DFT results

Compound	Space group	Functional	Result
Co2Ir2Sb4TeSe3	P1	SOGGA	highest zone-centre vibration of the computed cell 288.3 cm⁻¹
GaAlSeS	P3m1	rVV10	highest zone-centre vibration of the computed cell 408.6 cm⁻¹
BiPTe2IBr	Pm	r2SCAN+D3(BJ)	highest zone-centre vibration of the computed cell 297.2 cm⁻¹; energy of mixing from BiPTe2I2 and BiPTe2Br2 in the Pm structure 3.667 meV/atom
NaIrSe2	R-3m	r2SCAN	highest zone-centre vibration of the computed cell 217.2 cm⁻¹
Rb2K2Na4Se3S	I4mm	r2SCAN	highest zone-centre vibration of the computed cell 225.4 cm⁻¹; energy of mixing from RbKNa2Se2 and RbKNa2S2 in the P4mm structure 3.587 meV/atom
Pt4Ag	C2/m	PET-OMat-S (machine-learned potential)	highest zone-centre vibration of the computed cell 203.5 cm⁻¹
ZnPbSn2S2Se2	P2/m	LDA	highest zone-centre vibration of the computed cell 251.1 cm⁻¹
Rb2YScSeS3	Pm	HSE06	highest zone-centre vibration of the computed cell 293.2 cm⁻¹; energy of mixing from Rb2YScSe4 and Rb2YScS4 in the P2/m structure 1.805 meV/atom
LiTiIrSi	F-43m	PBEsol	highest zone-centre vibration of the computed cell 486.8 cm⁻¹
Sb2Se2BrCl	Pm	HSE06+D3	highest zone-centre vibration of the computed cell 226.1 cm⁻¹; energy of mixing from SbSeCl and SbSeBr in the P3m1 structure 0.701 meV/atom
YGaTe3	Cmc21	PET-MAD-S 1.6+D3(BJ) (machine-learned potential)	highest zone-centre vibration of the computed cell 222.1 cm⁻¹
TiAsPO6F2	P3m1	HSE06+D3	highest zone-centre vibration of the computed cell 1132 cm⁻¹
HfSnSe4	Cm	PET-OMat-S+D3(BJ) (machine-learned potential)	highest zone-centre vibration of the computed cell 258.1 cm⁻¹
LiScI4	P2/m	rVV10	highest zone-centre vibration of the computed cell 270.6 cm⁻¹
Al2Te2BrI	P1	rVV10	highest zone-centre vibration of the computed cell 408.6 cm⁻¹
Sc2InAl	P4/mmm	PET-MAD-S 1.6 (machine-learned potential)	highest zone-centre vibration of the computed cell 297.1 cm⁻¹